DFT results

Pb₄S₃Se (R-3m) by PBE -> volume 27.8 Å^3/atom
GeSb₂SeTe₃, neutral antisite germanium on the tellurium sublattice (next to 3 Ge and 3 Sb) in a sheet, 28-atom cell by PBE (remark: doubtful) -> work function φ 5.02 eV
YLuF6 (P2/m), neutral Y vacancy, 32-atom cell by PBEsol -> mean radial displacement of the defect's first coordination shell (positive outward) 0.343 Å, max. displacement of host atoms 1.726 Å
BiSbTe₃ (C2/m), isolated sheet, 2 layers by SevenNet-0+D3(BJ) (machine-learned potential) -> cleaving energy 0.43 J/m2
dreyerite (BiVO₄) by HSEsol -> calculated energy gap 3.65 eV
LaMn₂Ge₂ (I4/mmm) by PBE -> magnetic moment 0.80 μ_B/atom [lab value: saturation moment per atom = 0.62 μB (single crystal, 0 K, magnetization)]
Fe₃CoNi₄ (Pm) by EAM (force field) -> volume 11.2 Å^3/atom
MoReS₄ (C2/m), isolated sheet, 1 layer by LDA -> work function φ 4.79 eV
TaWS₃Se (P3m1), neutral vacancy on the sulfur sublattice (site 1 of 3), 24-atom cell, from the pure elements by PBE+D3(BJ) -> ΔEf 3.81 eV
GaInO₃ (R-3), (10-11) slab, 8.6 Å film by PBEsol -> ionization energy 6.46 eV
NiPt, (110) film, about 8 Å thick ({100} on the underlying cubic axes) by PBEsol -> magnetic moment 0.55 μ_B/atom
Sb2Se3 (Pnma), P substituting for Se (2-fold site), 1 in 24 by PBE+D3(BJ) -> substitutional energy 1.46 eV
SrPbTi2O6 (Fm-3m) by PBEsol -> G_VRH 107.4 GPa, Hill Young's modulus EH 270.5 GPa, frequency of the highest optical mode at Γ in the computed cell 813.3 cm^-1, Voigt-Reuss-Hill Poisson ratio ν_VRH 0.260, longitudinal acoustic velocity (polycrystalline average) 6.993 km/s, vt (polycrystal) 3.985 km/s
SiGeO₄ (Cmmm) by PBE -> a-axis length 6.126 Å, unit-cell edge length b 6.202 Å, unit-cell edge length c 2.801 Å
SnGeSb₄Te₈ (P2/m), isolated sheet, 2 layers by rev-vdW-DF2 -> cleaving energy 0.30 J/m2
WMo₂C₃ (Cm), (010) slab, 4.3 Å film by PBEsol -> work function φ 4.44 eV